At the PBEsol level, a perovskite-type SrTiO$_3$/SrSnO$_3$ superlattice with (111) interfaces (alternating 2 and 2 cation planes, zero stress) (remark: not checked against measurements) shows a relative energy ΔE referenced to 0.5 perovskite SrTiO$_3$ and 0.5 perovskite SrSnO$_3$ of 52.8 meV per formula unit.